Simulation summary

r2SCAN meta-GGA gives InGa₂AlO₆ (indium gallium aluminum oxide) (C2/m) a formation energy of -2.29 eV per atom.

r²SCAN+rVV10 gives Tl₃PO₄ (P6₃) a formation energy of -1.70 eV per atom.

r²SCAN+rVV10 predicts that Cd₂TeS (P3m1) has a formation energy of -0.60 eV per atom.

DFT-LDA gives Ni₂GeAs (P6̄m2) a formation energy of -0.37 eV per atom.

r2SCAN meta-GGA gives Ca4Sc7HfZr4AsS23 (P1) a formation energy of -2.08 eV per atom.

DFT (PBEsol) predicts that intermetallic La₄IrCd₆Sn₆ (Im3̄m) has a formation energy of -0.53 eV per atom.

HSE06 hybrid DFT gives Na₈Bi₇SbO₂₄ (R3) a formation energy of -1.16 eV per atom.

r2SCAN meta-GGA predicts that CaGd₇Al₇SiO₂₄ (P1) has a formation energy of -3.52 eV per atom.

r2SCAN meta-GGA predicts that LaZr₄SbN₂ (Cmcm) has a formation energy of -1.36 eV per atom.

r2SCAN meta-GGA predicts that Cu2Mo3Se4 (P-1) has a formation energy of -0.46 eV per atom.

HSE06 hybrid DFT predicts that ZrSn2O6 (P-31m) has a formation energy of -2.22 eV per atom.

r2SCAN meta-GGA predicts that Al₂Si₂B₂O₅N₂(PO₄)(OH) (P1) has a formation energy of -2.52 eV per atom.

r2SCAN meta-GGA gives Mn₅Fe₅Si₆ (manganese iron silicide) (Amm2) a formation energy of -0.34 eV per atom.

r²SCAN+rVV10 gives Li₂Pt₄GeSi (P4/mmm) a formation energy of -0.69 eV per atom.

optB86b-vdW gives BiO(NO₃) (P2₁/m) a formation energy of -0.80 eV per atom.

r2SCAN meta-GGA predicts that intermetallic Sc₃Ag₂Zn₂ (C2/m) has a formation energy of -0.26 eV per atom.

r2SCAN meta-GGA predicts that Zr₃Pt₂CuIn₂Sb (Amm2) has a formation energy of -0.70 eV per atom.

DFT (PBEsol) gives intermetallic Ta₂W₄Mo₃ (P4/nmm) a formation energy of -0.12 eV per atom.

DFT (PBEsol) gives LaY35UMo5O72 (P1) a formation energy of -3.39 eV per atom.

r²SCAN+rVV10 predicts that Cs₂HfSBr₄ (P4/mmm) has a formation energy of -1.89 eV per atom.

r²SCAN+rVV10 gives MgIn₁₀Se₁₀S₆ (R3m) a formation energy of -0.76 eV per atom.

r2SCAN meta-GGA predicts that TlPb15Te16 (Im-3m) has a formation energy of -0.48 eV per atom.

r2SCAN meta-GGA gives Na₂HgSiO₄ (Pc) a formation energy of -1.98 eV per atom.

r²SCAN+rVV10 predicts that Ti2VW (Fm-3m) has a formation energy of 0.04 eV per atom.

r2SCAN meta-GGA predicts that Ni₆SnSb (nickel tin antimonide) (P6̄m2) has a formation energy of -0.11 eV per atom.

r²SCANh gives Li₂Ni₂₃O₂₄ (lithium nickel oxide) (P2/m) a formation energy of -1.48 eV per atom.

r2SCAN meta-GGA predicts that CaGa₂N₂ (calcium gallium nitride) (R3̄m) has a formation energy of -0.76 eV per atom.

r²SCAN+rVV10 predicts that Cs₂LiSbBr₆ (Fm3̄m) has a formation energy of -1.49 eV per atom.

r2SCAN meta-GGA gives CsIr₃O₆ (cesium iridium oxide) (P6₃/mcm) (NM calculation) a formation energy of -0.94 eV per atom.

r2SCAN meta-GGA gives ZrFe₄P₂ (zirconium iron phosphide) (P4₂/mnm) a formation energy of -0.62 eV per atom.

HSE06 hybrid DFT predicts that MgTiV₄O₉ (magnesium titanium vanadium oxide) (P3̄) has a formation energy of -2.85 eV per atom.

r2SCAN meta-GGA gives Na3La2(BO3)3 (Amm2) a formation energy of -2.87 eV per atom.